At the r²SCAN+rVV10 level, the reaction Hf(NMe2)4 → C8H23HfN4* + H* (by C-H scission; Hf(NMe2)4 = tetrakis(dimethylamido)hafnium) at a full inhibitor layer of iodoethane (bound by EtI → C2H4* + I* + ½ H2; 2.7 per nm²), less one molecule per cell, on bare W(110) (1.48 nm² cell) (remark: the inhibitors move aside, over an unknown barrier; the reference layer relaxed to a lower form) shows a transition-state C–H distance (reacting atoms) of 1.41 Å, a transition-state H–W distance (reacting atoms) of 1.79 Å and a transition-state C–W distance (reacting atoms) of 2.38 Å.
According to r²SCAN+rVV10, the reaction Hf(MeCp)2Me(OMe) → C14H19HfO* + H* (by C-H scission; Hf(MeCp)2Me(OMe) = methoxo(methyl)bis(methylcyclopentadienyl)hafnium) at a full inhibitor layer of butanal (bound by butanal → C4H7O* + ½ H2; 3.8 per nm²) on bare ruthenium(0001) (cell footprint 1.57 nm²) (remark: the inhibitors move aside, over an unknown barrier) has a transition-state C–H distance (reacting atoms) of 1.84 Å, a transition-state H–Ru distance (reacting atoms) of 1.71 Å and a transition-state C–Ru distance (reacting atoms) of 2.44 Å.